A Ga atom (bonded to 4 O; 2.62 Å from the defect) at interstitial H (charge -1; as a hydroxyl; nearest metals Ga at 2.3 Å, In at 2.4 Å, Ga at 2.4 Å, Ga at 2.6 Å and In at 3.0 Å) in amorphous InGaZnO4 was studied in HSE06 on r²SCAN geometries (remark: such values missed their lab check; a learned potential made the glass; metals trap two of the electrons, and in HSE06 such forms are almost never as stable as charge +1; includes a lasting rearrangement of the glass), where its C_Q (e²qQ/h) of ⁷¹Ga equals 23.3 MHz.